First-principles data

Within PW6B95-D3(BJ)//ωB97X-D3(BJ), the gas-phase ligand exchange TaH3Cp2 + SiH2Cl2 → TaH2Cp2Cl + SiH3Cl (remark: not checked against measurements) is found to have a ΔHr(T = 298 K) of 5.0 kJ/mol.
The Y_Al-H_i associate in AlN (charge -1, Cs symmetry, local vibrational mode: the highest of 3, mainly a stretch of Y-H) was studied in DFT-r2SCAN, where its proportion of the vibrational mode's kinetic energy localised on the hydrogen of the defect equals 0.98 and its angle between the c axis and the displacement of the defect H atom equals 83 °.
Vacancy-mediated migration of Cd in hexagonal Pd2Si (P-62m) (on Pd's site, paired with a vacancy of Pd) was studied in PBEsol on r2SCAN geometries (remark: not checked against measurements), where its solute–vacancy binding energy (positive = attractive) equals 0.10 eV.
Within harmonic transition-state theory on r2SCAN+rVV10//rev-vdW-DF2, the reaction SiI3* → SiI2* + I* on Si-terminated C49-TiSi2(021) (axes a < c < b) (remark: the same calculation in rev-vdW-DF2 missed its lab check on barriers; the surface itself rearranges; an adsorbate has partly split; DFT didn't follow the whole path; the saddle is mainly another motion than the bond's breaking) is found to have a 200 °C forward rate constant, log10(k/s⁻¹) of 9.7, a 300 °C forward rate constant, log10(k/s⁻¹) of 10.2 and a 400 °C forward rate constant, log10(k/s⁻¹) of 10.6.
Within r2SCAN+rVV10, the band of the bend of OH bonded to two Hf (mixed with the symmetric Hf-O stretch of OH bonded to two Hf; the 5th highest in wavenumber of 5 such; 2 modes per cell) at the reacting site before the step O-H* + MoO2Cl2 → O-MoO2Cl* + HCl on amorphous HfO2 with 6.7 OH/nm² (1.2 nm² cell) (remark: one small patch, and a learned potential made the glass; less sure, as it couples to atoms that were held) is found to have a fraction of the band's vibrational character from the assigned motion of 68 %.
An In atom (bonded to 5 O; 3.65 Å from the defect) at an O vacancy holding one H (charge +1; as H on metal; the missing O was bonded to 2 In and 2 Zn; nearest metals Zn at 1.9 Å, In at 2.2 Å, In at 2.4 Å, Zn at 2.7 Å and Zn at 3.6 Å) in a-InZnO (In:Zn = 1:5) was studied in DFT-r2SCAN (remark: not checked against measurements; a learned potential made the glass; without the cell's charged background, about 0.2 eV higher per unit of positive charge; with the core hole its sign may differ), where its ΔEB(In 1s, initial state) with respect to the pristine-film In average equals 0.28 eV and its initial-state In 1s core-level binding energy shift relative to the same atom in the defect-free structure equals 0.01 eV.
Within PBEsol on rescaled r2SCAN geometries, an added fluorine atom in amorphous Ta50Si20N30 (in one cell, at the highest saddle of the easiest endless path, with nearby atoms Ta 2.02, Ta 2.27, N 2.36 Å away, without zero-point energy) (remark: not checked against measurements; a most stable site has a host atom moved to another place, and a lower one may have been missed; for H in metallic glasses such barriers are mostly above the measured ones; a learned potential made the glass) is found to have a diffusion activation energy of 2.67 eV.
Within harmonic transition-state theory on rev-vdW-DF2, the reaction cyclo[C(CHCH)CHCHCHCH]* → CHCHCHCHCCHCH* on Rh(100) (remark: this method missed its lab check on barriers) is found to have a 200 °C forward rate constant, log10(k/s⁻¹) of 2.5, a 300 °C forward rate constant, log10(k/s⁻¹) of 4.4, a 400 °C forward rate constant, log10(k/s⁻¹) of 5.7 and a 300 °C reverse rate constant, log10(k/s⁻¹) of 7.6.
The reaction O-H* + SiCl4 + NMe3 → O-SiCl3* + NMe3·HCl (first ligand exchange) on α-cristobalite SiO2(101) slab with 4.9 single Si–OH groups per square nanometer of surface (1.63 nm² cell) was studied in r2SCAN+rVV10, where its newly formed Si–O bond distance in the final state equals 1.59 angstrom.
Within rev-vdW-DF2, the reaction Ni(tmeda)Cl* + Al(CH3)2Cl2* → Ni(tmeda)(CH3)Cl* + Al(CH3)Cl2* on Al-terminated NiAl(100) (tmeda: tetramethylethylenediamine) (remark: this method puts whole depositions too far uphill; a bond is so stretched that an adsorbate may be little more than its pieces) is found to have a ΔEr (each adsorbed species calculated separately) of 0.35 eV.
The As_Ga-O_As associate in GaAs (charge 0, spin 1/2, about C3v symmetry, nucleus: As with 4 Ga at 2.45 to 2.51 Å, 4.54 Å from the atom with the most spin, mean of 6 alike) was studied in DD-PBE0 on HSE06 geometries (remark: this charge is never the stable one; the cell is far too small for this state; the isotropic part lacks core polarization), where its isotropic part of the ⁷⁵As hyperfine interaction equals 70.1 MHz and its b(⁷⁵As) (anisotropic hf term, A∥ = a + 2b) equals 2.66 MHz.
Within r2SCAN+rVV10, the reaction Te-O + NH3 → Te-NH2 + H-O of one molecule with one Te-O bond in vitreous TeO2 (at one 1.99 Å bond picked as typical, with the attacked Te bonded to 4 O, and the leaving O to 2 Te at an angle of 123° to the bond) (remark: not checked against measurements; a learned potential made the glass; other bonds change too) is found to have a relative energy ΔE of the reactant complex (free gas + empty glass = 0) of 0.05 eV.
Within PBEsol ΔSCF on r2SCAN+rVV10 geometries, an F atom (bonded to 2 Cu of the surface; one of 2 alike) of reacted XeF2 (split into Xe (on Cu) and 2 × F (on Cu)) on bare Cu(100) (coverage 0.99 per nm²) (remark: not checked against measurements; other products may be lower) is found to have a F 1s BE shift (after adding the work function of the surface without adsorbates, reference: F attached to Xe in XeF2 vapor) of -3.85 eV.
Within RPBE//rev-vdW-DF2, the reaction Ru(acac)2(CO)2(g) → Ru(s) + 3 C2H4(g) + 6 CO(g) + H2(g) (acac: acetylacetonate) (remark: this method missed its lab check, putting depositions too far uphill) is found to have an electronic energy change of the reaction, ΔE of 7.13 eV, a Gibbs reaction energy at 200 °C, all gases at 1 bar each of -0.35 eV, a Gibbs reaction energy at 300 °C, all gases at 1 bar each of -1.73 eV and a Gibbs reaction energy at 400 °C, all gases at 1 bar each of -3.09 eV.
An In atom (bonded to 5 O; 3.86 Å from the defect) at an O vacancy holding one H (charge -1; as H on metal; the missing O was bonded to 2 Ga and 1 Zn; nearest metals Ga at 1.6 Å, Zn at 1.7 Å, Ga at 1.9 Å, Ga at 2.9 Å and Zn at 3.4 Å) in amorphous mixed oxide of indium, gallium and zinc in the atomic proportions 1:3:2 was studied in DFT-r2SCAN (remark: not checked against measurements; a learned potential made the glass; it may ionize in a larger cell; metals trap two of the electrons, and in HSE06 such forms are almost never as stable as charge +1; without the cell's charged background, about 0.2 eV higher per unit of positive charge; with the core hole its sign may differ), where its ΔEB(In 1s, initial state) with respect to the pristine-film In average equals -0.13 eV and its initial-state In 1s core-level binding energy shift relative to the same atom in the defect-free structure equals -0.04 eV.
a shorted capacitor of polar (Pca21) Hf0.5Zr0.5O2 (001) between V(111) electrodes (8 cation planes thick, ordered alloy, bcc V strained to fit the film, abrupt single-domain model, polarization counted from cubic fluorite) was studied in LDA on r2SCAN+rVV10 geometries (remark: not checked against measurements; an electrode reconstructed), where its through-thickness electric field in the film (positive along P, negative against it) equals 1.1 MV/cm.
A Zn atom (bonded to 4 O; 3.93 Å from the defect) at an O vacancy with one H 4.1 Å away (charge -1; as H on metal; the missing O was bonded to 1 In and 3 Zn; the metals nearest to the vacant site are In at 1.4 Å, Zn at 1.8 Å, Zn at 2.1 Å, Zn at 2.7 Å and Zn at 3.3 Å) in a-InZnO (In:Zn = 1:3) was studied in HSE06 on r2SCAN geometries (remark: such values missed their lab check; a learned potential made the glass; it may ionize in a larger cell; metals trap two of the electrons, and in HSE06 such forms are almost never as stable as charge +1), where its C_Q(⁶⁷Zn) equals 16.3 MHz.
Within DFT-PBEsol, ZrO2 in the monoclinic P21/c phase, Al substituting on 3.12% of cation sites and H on 1.56% of anion sites (stress-free, one quasi-random Zr31AlO63H cell) is found to have a mean static relative permittivity at constant strain of 20.0, a smallest principal static relative permittivity, strain-clamped of 16.5, an intermediate principal low-frequency dielectric constant at constant strain, ionic plus electronic of 21.0 and a largest principal static εr at constant strain of 22.6.
A Zn atom (neighbours O at 1.93, 1.95 and 1.96 Å; H at 1.68 Å; nearest metal Ga at 3.05 Å; 1.68 Å from the defect) at an O vacancy holding one H (charge -1; as H on metal; the missing O was bonded to 2 In, 1 Ga and 1 Zn; nearest metals Zn at 1.9 Å, In at 2.3 Å, In at 2.3 Å, Ga at 2.5 Å and In at 3.4 Å) in amorphous mixed oxide of indium, gallium and zinc in the atomic proportions 1:2:1 was studied in DFT-r2SCAN (remark: such values missed their lab check; a learned potential made the glass; it may ionize in a larger cell; metals trap two of the electrons, and in HSE06 such forms are almost never as stable as charge +1), where its C_Q(⁶⁷Zn) equals 8.0 MHz and its EFG asymmetry parameter η equals 0.82.
a shorted capacitor of polar (Pca21) Hf0.5Zr0.5O2 (111) between Pt(111) electrodes (6 cation planes thick, ordered alloy, fcc Pt strained to fit the film, abrupt single-domain model, polarization counted from cubic fluorite, with 1/2 H added for each outermost cation at its top interface, polarized toward the top interface) was studied in HSE06 band edges on the r2SCAN+rVV10 line-up (remark: this method missed its lab check; an electrode reconstructed), where its electron barrier height for polarization directed away from the interface equals 2.81 eV, its EC − EF at the interface that the polarisation points towards equals 2.58 eV, its hole barrier height for polarization directed away from the interface equals 2.93 eV and its hole barrier height for polarization directed toward the interface equals 3.17 eV.
Within r2SCAN+rVV10, a cell of 16 TiO2 units in the α-PbO2 structure with 1 Ti exchanged for Lu and 1 O for F (lowest arrangement found, stress-free, space group P1) (remark: not checked against measurements; the α-PbO2-type cell's phonons weren't tested) is found to have an average bond length at the Ti sites of 1.939 angstrom, an effective number of neighbours coordinating titanium of 5.5, an average bond length at the Lu sites of 2.128 angstrom and an effective number of neighbours coordinating lutetium of 5.9.
Within r2SCAN+rVV10//rev-vdW-DF2, the reaction Ir(EtCp)(cod)* → Ir(cyclo[C(CHCH3)CHCHCHCH])(cod)* + H* on Ir(111) precovered with 3.7 CO per nm² (1.61 nm² cell, cod: 1,5-cyclooctadiene) (remark: the same calculation in rev-vdW-DF2 missed its lab check on clean surfaces' barriers) is found to have an energy barrier for the surface reaction from the adsorbed initial state of 0.59 eV.
The band of the Si-F stretch of F bonded to Si (the higher in wavenumber of 2 such; one mode per cell) on amorphous Si3N4 with 4.3 F and 4.3 NH per nm² (1.2 nm² cell) was studied in r2SCAN+rVV10 (remark: one small patch, and a learned potential made the glass), where its average length of the bonds undergoing the stretching vibration equals 1.585 angstrom, its Cartesian force constant of the bonded pair projected onto the bond axis equals 30.9 eV/Å² and its fraction of the band's vibrational character from the assigned motion equals 80 %.
An O atom (bonded to 4 In; 1.80 Å from the defect) at an O vacancy holding one H (charge -1; as H on metal; the missing O was bonded to 3 In; nearest metals In at 1.8 Å, In at 2.1 Å, In at 2.4 Å, In at 3.4 Å and In at 3.6 Å) in amorphous In-Zn oxide (In:Zn = 5:1) was studied in HSE06 on r2SCAN geometries (remark: such values missed their lab check; a learned potential made the glass; it may ionize in a larger cell; metals trap two of the electrons, and in HSE06 such forms are almost never as stable as charge +1; the sign means little, as η is near 1), where its ¹⁷O quadrupole coupling constant (C_Q) equals -3.43 MHz.
gaseous TaF5(NHMe2) (name: (dimethylamine)pentafluorotantalum) was studied in G0W0@ωB97X-D3(BJ)//ωB97X-D3(BJ) (remark: not checked against measurements), where its electron binding energy of occupied level 13, numbered downward from the highest with degenerate levels taken together equals 17.0 eV, its electron binding energy of occupied level 14, numbered downward from the highest with degenerate levels taken together equals 17.6 eV, its electron binding energy of occupied level 15, numbered downward from the highest with degenerate levels taken together equals 18.5 eV, its electron binding energy of occupied level 16, numbered downward from the highest with degenerate levels taken together equals 22.6 eV, its electron binding energy of occupied level 17, numbered downward from the highest with degenerate levels taken together equals 24.3 eV and its electron binding energy of occupied level 18, numbered downward from the highest with degenerate levels taken together equals 30.1 eV.
Within LAK on r2SCAN geometries, cubic SrTiO3 (Pm-3m) doped with Ge on 6.25% of the Ti sites (1.0×10²¹ cm⁻³) (periodic array of neutral dopants, at the undoped r2SCAN lattice, no spin-orbit coupling) (remark: not checked against measurements) is found to have a ΔEC on doping, lowest sublevel of the split edge of 0.042 eV, a spectral weight of the lowest sublevel of the split CBM of 83 %, a shift of the second-lowest split CBM level upon doping of 0.256 eV and a spectral weight of the second-lowest level of the split conduction band edge of 11 %.
Within rev-vdW-DF2//r2SCAN+rVV10, the reaction Hf* + F* + CH3COOH(g) → Hf(CH3COO)* + HF(g) at a top Hf atom (originally bonded to 6 F; already out on the surface, 6.3 Å from its lattice site) on surface-fluorinated monoclinic HfO2(-111) (F coverage: 18.3 atoms/nm²) (in a rebuilt form of the surface, 1.31 nm² cell) (remark: not checked against measurements; the surface has many rebuilt forms, and lower ones may exist; the surface is metastable, as it has a lower form) is found to have an energy of reaction for ligand uptake of -0.40 eV.
dangling bond on a germanium atom with two Ge and one O nearest neighbors, in the vicinity of the SiO2/Ge(001) interface (0.6 Å into the Ge from interface 1, total charge 0, reaction: Ge• + HF → Ge-F + H) was studied in DFT-HSE06 (remark: one path at one site in one model; not checked against measurements), where its energy of the separated products relative to the separated reactants equals 1.07 eV.
Within HSE06+D3(BJ)//r2SCAN+rVV10, Nb4 cluster on freestanding monolayer MoS2 with one in 16 top S atoms missing (lowest form found, unreacted with the surface) (remark: the same calculation in r2SCAN+rVV10 missed its lab check; each separated part has a vacancy of its own; rests on an intact structure that is metastable against reacting with the surface; the flat form isn't level) is found to have an Eb = [n E_adatom/slab − E_cluster/slab − (n − 1) E_slab]/n of -0.89 eV and an energy to split into supported clusters of 2 and 2 atoms of -0.84 eV.
Within TASK on r2SCAN geometries, 4H-SiC (P63mc) with Zn on 2.78% of the C sites (1.3×10²¹ cm⁻³) (periodic array of neutral dopants, site beside 4 Si (hexagonal), at the undoped r2SCAN lattice, site symmetry 3m, no spin-orbit coupling) (remark: not checked against measurements; another form is close in energy, and other methods may prefer it) is found to have a calculated mean energy of the second-lowest minority-spin impurity band in the gap above the valence band edge of 1.69 eV, a calculated bottom of the second-lowest minority-spin impurity band in the gap above the valence band edge of 1.43 eV, a calculated E_top − E_VBM of the second-lowest minority-spin impurity band in the gap of 2.45 eV, an occupation fraction of the 2nd-lowest minority-spin gap-state band of 80 %, a Zn character of the second-lowest minority-spin in-gap impurity band of 30 % and a projection of the second-lowest minority-spin in-gap impurity band onto the atoms adjacent to Zn of 30 %.
TS1 for HF cleavage of the Si-O bond in Si(CH3)(OH)2-OSiH3, a cluster model of low-k organosilicate glass, in water (4 further explicit waters, etchant at 1 mol/L, associative path; at this point: Si-F forms) was studied in ωB97M-V/SMD//B3LYP-D4, where its Si(central)–O(leaving) Wiberg index equals 0.63, its IAO charge on the central Si atom equals 1.81 e, its IAO charge on the leaving O equals -1.04 e and its Wiberg bond index of the forming Si–F bond equals 0.21.
a-In-Al-Zn-O (In:Al:Zn = 3:1:2) containing an H_i defect (mean over sites, Fermi level at the conduction band minimum, against ½H2) was studied in DFT-r2SCAN (remark: a learned potential made the glass; not checked against measurements), where its formation energy in charge state +1 equals -0.87 eV and its defect formation energy for q = -1, with only the hydride counted at q = -1 equals 1.23 eV.